Computed values

LaPdAl4Ge2 (R-3m, rhombohedral) / r2SCAN meta-GGA / absolute value of eQV_zz/h at the palladium nucleus: 28.2 MHz / highest pure quadrupole resonance frequency of palladium: 8.45 MHz / EFG V_zz (Ge): -2.50 ×10²¹ V/m² / germanium electric field gradient (EFG) asymmetry parameter: 0.00 / absolute value of eQV_zz/h at the germanium nucleus: 11.9 MHz / highest pure quadrupole resonance frequency of germanium: 1.98 MHz
RbNaBeBr4 (P2_1/m, monoclinic) / r2SCAN+rVV10 / absolute value of eQV_zz/h at the sodium nucleus: 1.08 MHz / highest pure quadrupole resonance frequency of sodium: 0.580 MHz / EFG V_zz (Be): -0.053 ×10²¹ V/m² / beryllium electric field gradient (EFG) asymmetry parameter: 0.64 / absolute value of eQV_zz/h at the beryllium nucleus: 0.068 MHz / highest pure quadrupole resonance frequency of beryllium: 0.036 MHz
Ti4NbC4 (I4/m, tetragonal) / r2SCAN meta-GGA / absolute value of eQV_zz/h at the niobium nucleus: 184 MHz / highest pure quadrupole resonance frequency of niobium: 30.7 MHz / EFG V_zz (C): -0.56 ×10²¹ V/m² / carbon electric field gradient (EFG) asymmetry parameter: 0.15
Cs2InTiI6 (C2/m, monoclinic) / r2SCAN+U+rVV10 / absolute value of eQV_zz/h at the indium nucleus: 23.3 MHz / highest pure quadrupole resonance frequency of indium: 3.88 MHz / EFG V_zz (Ti): 7.66 ×10²¹ V/m² / titanium electric field gradient (EFG) asymmetry parameter: 0.19 / absolute value of eQV_zz/h at the titanium nucleus: 45.8 MHz / highest pure quadrupole resonance frequency of titanium: 9.77 MHz
KBiZnSe3 (P2_1/m, monoclinic) / r2SCAN+rVV10 / absolute value of eQV_zz/h at the bismuth nucleus: 97.7 MHz / highest pure quadrupole resonance frequency of bismuth: 16.1 MHz / EFG V_zz (Zn): -1.85 ×10²¹ V/m² / zinc electric field gradient (EFG) asymmetry parameter: 0.54 / absolute value of eQV_zz/h at the zinc nucleus: 5.46 MHz / highest pure quadrupole resonance frequency of zinc: 1.56 MHz
monoclinic CsHSO4 / r2SCAN meta-GGA / absolute value of eQV_zz/h at the hydrogen nucleus: 0.170 MHz / highest pure quadrupole resonance frequency of hydrogen: 0.134 MHz / EFG V_zz (S): 5.53 ×10²¹ V/m² / sulfur electric field gradient (EFG) asymmetry parameter: 0.37 / absolute value of eQV_zz/h at the sulfur nucleus: 9.27 MHz / highest pure quadrupole resonance frequency of sulfur: 4.74 MHz
Ba2SrGe2 (P4/mbm) / r2SCAN meta-GGA / absolute value of eQV_zz/h at the strontium nucleus: 58.2 MHz / highest pure quadrupole resonance frequency of strontium: 9.70 MHz / EFG V_zz (Ge): 4.10 ×10²¹ V/m² / germanium electric field gradient (EFG) asymmetry parameter: 0.83 / absolute value of eQV_zz/h at the germanium nucleus: 19.4 MHz / highest pure quadrupole resonance frequency of germanium: 3.05 MHz
C14H9CuNO5 (P2_1, monoclinic) / r2SCAN+rVV10 / absolute value of eQV_zz/h at the copper nucleus: 48.1 MHz / highest pure quadrupole resonance frequency of copper: 24.1 MHz
Zr4IrGa (I422, tetragonal) / r2SCAN meta-GGA / absolute value of eQV_zz/h at the gallium nucleus: 19.2 MHz / highest pure quadrupole resonance frequency of gallium: 9.61 MHz
Ta2BP (P6_3/mmc, hexagonal) / r2SCAN meta-GGA / absolute value of eQV_zz/h at the boron nucleus: 0.203 MHz / highest pure quadrupole resonance frequency of boron: 0.101 MHz / EFG V_zz (P): -0.60 ×10²¹ V/m² / phosphorus electric field gradient (EFG) asymmetry parameter: 0.00
Ti2VO5(OH) (P2_1/c, monoclinic) / r2SCAN+U / absolute value of eQV_zz/h at the hydrogen nucleus: 0.258 MHz / highest pure quadrupole resonance frequency of hydrogen: 0.195 MHz
NH4AlBP2O8(OH) (P2_1/c, monoclinic) / r2SCAN meta-GGA / absolute value of eQV_zz/h at the aluminum nucleus: 2.40 MHz / highest pure quadrupole resonance frequency of aluminum: 0.704 MHz / EFG V_zz (B): -0.25 ×10²¹ V/m² / boron electric field gradient (EFG) asymmetry parameter: 0.13 / absolute value of eQV_zz/h at the boron nucleus: 0.247 MHz / highest pure quadrupole resonance frequency of boron: 0.124 MHz
CuNbF6 (P-31c) / r2SCAN meta-GGA / absolute value of eQV_zz/h at the niobium nucleus: 2.45 MHz / highest pure quadrupole resonance frequency of niobium: 0.408 MHz / EFG V_zz (F): 5.83 ×10²¹ V/m² / fluorine electric field gradient (EFG) asymmetry parameter: 0.24
CsAu2AsS4 (I222, orthorhombic) / r2SCAN+rVV10 / absolute value of eQV_zz/h at the arsenic nucleus: 3.98 MHz / highest pure quadrupole resonance frequency of arsenic: 2.13 MHz / EFG V_zz (S): 19.7 ×10²¹ V/m² / sulfur electric field gradient (EFG) asymmetry parameter: 0.84 / absolute value of eQV_zz/h at the sulfur nucleus: 33.1 MHz / highest pure quadrupole resonance frequency of sulfur: 18.4 MHz
NiPtZn2 (Pmmn, orthorhombic) / r2SCAN meta-GGA / absolute value of eQV_zz/h at the zinc nucleus: 2.40 MHz / highest pure quadrupole resonance frequency of zinc: 0.720 MHz
Nb5Al3B (P6_3/mcm, hexagonal) / r2SCAN meta-GGA / absolute value of eQV_zz/h at the boron nucleus: 0.530 MHz / highest pure quadrupole resonance frequency of boron: 0.265 MHz